Simulation summary

According to transition-state theory on HSE06-D3(BJ)//r2SCAN+rVV10, the reaction [CH3O3S]* + MoO2Cl2 → Cl* + [CH3O3S]MoO2Cl at a full inhibitor layer of methanesulfonic acid (bound by MeSO3H + OH* → CH3SO3* + H2O; 3.4 per nm²) on amorphous SiO2 film surface with an areal OH density of 4.1/nm² (surface cell area 1.45 nm², p = 10 Pa) (remark: not checked against measurements; an unconfirmed saddle; one patch of a glass that a learned potential made; the slab has a lower form; with estimated vibrations) has a log₁₀ of the net reaction rate per surface site (s⁻¹) at 250 °C, side reactions ignored of -10.5, a log₁₀ of the net reaction rate per surface site (s⁻¹) at 400 °C, side reactions ignored of -8.2 and a log₁₀ of the net reaction rate per surface site (s⁻¹) at 550 °C, side reactions ignored of -6.7.
According to transition-state theory on rev-vdW-DF2//r2SCAN+rVV10, the reaction [C2H3O2]* + Ru(EtCp)(NC4H4) → EtCp* + [C2H3O2]Ru(NC4H4) (Ru(EtCp)(NC4H4) = (ethylcyclopentadienyl)(pyrrolyl)ruthenium) at a full inhibitor layer of acetic acid (bound by AcOH + NH2* → C2H3O2* + NH3; 4.3 per nm²), less one molecule per cell, on amorphous Si3N4 with 4.3 NH2 and 4.3 NH per nm² (1.16 nm² cell, gas at 10 Pa) (remark: not checked against measurements; from a constrained structure, not a true saddle; its edge-sharing tetrahedra may be unusually reactive; one patch of a glass that a learned potential made; the final products' energy is unknown; the slab has a lower form; with estimated vibrations) has a log₁₀ of the net reaction rate per surface site (s⁻¹) at 150 °C, side reactions ignored of -53.7, a log₁₀ of the net reaction rate per surface site (s⁻¹) at 250 °C, side reactions ignored of -43.8 and a log₁₀ of the net reaction rate per surface site (s⁻¹) at 350 °C, side reactions ignored of -37.0.
According to transition-state theory on optB88-vdW//r2SCAN+rVV10, the reaction Hf(NMe2)4 → C8H23HfN4* + H* (by C-H scission; Hf(NMe2)4 = tetrakis(dimethylamido)hafnium) at a full inhibitor layer of methanethiol (bound by MeSH → CH3S* + ½ H2; 6.3 per nm²), less one molecule per cell, on Ru (0001), bare (surface cell area 1.57 nm², p = 10 Pa) (remark: not checked against measurements; assumes that the H is carried off; the inhibitors move aside, over an unknown barrier; with estimated vibrations) has a log₁₀ of the net reaction rate per surface site (s⁻¹) at 150 °C, side reactions ignored of -6.3, a log₁₀ of the net reaction rate per surface site (s⁻¹) at 250 °C, side reactions ignored of -6.4 and a log₁₀ of the net reaction rate per surface site (s⁻¹) at 350 °C, side reactions ignored of -6.4.
At the transition-state theory on HSE06-D3(BJ)//r2SCAN+rVV10 level, the reaction C4H12NOSi* + H* → C4H13NOSi at a full inhibitor layer of bis(dimethylamino)dimethylsilane (bound by SiMe2(NMe2)2 + H* → SiC4H12N* + C2H7N; 1.8 per nm²) on amorphous Al2O3 film surface with an areal OH density of 7.2/nm² (supercell area of 1.11 nm²) (remark: r2SCAN+rVV10 missed its lab check on layers' densities and losses; one patch of a glass that a learned potential made; the slab has a lower form) shows a log₁₀ of the net reaction rate per surface site (s⁻¹) at 150 °C, side reactions ignored of -1.5, a log₁₀ of the net reaction rate per surface site (s⁻¹) at 250 °C, side reactions ignored of 2.5, a log₁₀ of the net reaction rate per surface site (s⁻¹) at 350 °C, side reactions ignored of 5.2 and a log₁₀ of the net reaction rate per surface site (s⁻¹) at 450 °C, side reactions ignored of 7.1.
At the transition-state theory on optB88-vdW//r2SCAN+rVV10 level, the reaction MoCl5 → MoCl4* + Cl* at a full inhibitor layer of CF3COOH (bound by CF3COOH → C2OF3* + O* + ½ H2; 3.4 per nm²), less one molecule per cell, on W (110), bare (surface cell area 1.48 nm², p = 10 Pa) (remark: not checked against measurements; from a constrained structure, not a true saddle; with estimated vibrations) shows a log₁₀ of the net reaction rate per surface site (s⁻¹) at 250 °C, side reactions ignored of 4.1, a log₁₀ of the net reaction rate per surface site (s⁻¹) at 400 °C, side reactions ignored of 3.8 and a log₁₀ of the net reaction rate per surface site (s⁻¹) at 550 °C, side reactions ignored of 2.0.